Simulation summary

LAK on r2SCAN geometries run on a-InGaZnO4 (low density, 4.75 g/cc), H atom (neighbours In at 1.84 Å (which has 4 O), Zn at 1.85 Å (4 O); nearest O at 2.60 and 2.61 Å) at an O vacancy holding one H (charge 0; as H on metal; the missing O was bonded to 2 In and 1 Zn; nearest metals In at 2.1 Å, Zn at 2.5 Å, In at 2.5 Å, Zn at 2.6 Å and Zn at 3.7 Å) (remark: not checked against measurements; a learned potential made the glass; this form is never the stable one in HSE06) finished: isotropic hyperfine constant A_iso of ¹H = 50.1 MHz, smallest-magnitude principal value of the ¹H hyperfine tensor = 46.1 MHz, principal value of A(¹H) with the second-largest magnitude = 46.6 MHz, principal ¹H hyperfine coupling constant of greatest magnitude = 57.6 MHz
HSE06 on r2SCAN geometries run on amorphous InGaO_x (In/Ga = 1/5), H atom (neighbours Ga at 1.61 Å (which has 4 O); nearest O at 2.71 and 2.81 Å) at an O vacancy holding one H (charge 0; as H on metal; the missing O was bonded to 1 In and 2 Ga; nearest metals Ga at 1.9 Å, In at 2.2 Å, Ga at 2.3 Å, Ga at 3.1 Å and Ga at 3.5 Å) (remark: not checked against measurements; a learned potential made the glass; this form is never the stable one in HSE06) finished: isotropic hyperfine constant A_iso of ¹H = 2.5 MHz, smallest-magnitude principal value of the ¹H hyperfine tensor = 1.7 MHz, principal value of A(¹H) with the second-largest magnitude = 1.8 MHz, principal ¹H hyperfine coupling constant of greatest magnitude = 4.2 MHz